When Ag2Pd5(0 0 1) surface [C2/c] (10.7 Å slab) is calculated with r²SCAN+SOC (remark: doubtful: it includes the strain energy of another functional's geometry), the surface energy per unit area is 1.64 J m⁻².

We ran HSE06 on AlMoHf6(1 0 0) surface [I4/mmm] (6.8 Å slab) and found that its workfunction is 4.10 eV.

We ran r²SCAN on the (100) surface of Pd2NiF8 [C2/m] (4.5 Å film) (remark: not the ground state) and found that its workfunction is 7.40 eV.

When W at the As position in Ag3AsSe4 [Pmn21] (substituted fraction x = 1/4) is calculated with HSE06, the calculated width of the largest electronic gap close to E_F is 0.805 eV and the calculated gap between the highest occupied and lowest unoccupied levels is 0.000 eV.

When Au4Pd3Y(1 0 0) surface [I4/mmm] (8.1 Å slab) is calculated with PBEsol, the workfunction is 4.63 eV.

We ran PBEsol on W4Ti [I4/m] and found that its incompressibility is 272 GPa.

When N at the O position (next to 4 Mg and 2 Zn) in ZnMgO2 [P2/m] (substituted fraction x = 1/16) is calculated with LDA (remark: doubtful: it includes the strain energy of another functional's geometry), the substitution energy is 5.04 eV.

When Ag4ScY [P4/mmm] is calculated with PET-OMAD-S (machine-learned potential), the E_f is -0.33 eV/atom.

We ran r²SCAN+rVV10 on Ge2STe [Pmc21] (remark: doubtful) and found that its effective mass of electrons is 0.22 m_e.

We ran HSE06 on Au2Pd5Te(1 0 0) surface [I4/mmm] (4.1 Å slab) and found that its density of states N(E) averaged over approximately E_F ± 0.2 eV is 0.393 states/eV per atom.

We ran LDA on FeN2(0 1 0) surface [Pnnm] (9.1 Å slab) (remark: doubtful: it includes the strain energy of another functional's geometry) and found that its surface energy per unit area is 1.52 J m⁻².

When Ba4In2Te5Se3 [P1] is calculated with PBEsol, the cell volume per atom is 34.3 A^3/atom.

When Zn4Mg2S5N [Cm] (two dopants in close proximity) is calculated with r²SCAN, the pair interaction energy (negative = attractive) is -0.011 eV.

When Ag at the Pd position (next to 2 Co, 5 Ni and 5 Pd) in Ni3Pd3Co2 [Cm] (substituted fraction x = 1/9) is calculated with PBEsol, the substitution energy is 0.48 eV.

When a neutral Mg vacancy (site 3 of 3) in Mg3ZrIr4 [P4/mmm] (32-atom cell) is calculated with r²SCAN+SOC, the density of states N(E) averaged over approximately E_F ± 0.4 eV is 0.506 states/eV per atom.

We ran optB88-vdW on the (11-20) surface of Sc2SnN [P63/mmc] (8.2 Å film) (remark: doubtful: it includes the strain energy of another functional's geometry) and found that its surface energy per unit area is 1.55 J m⁻².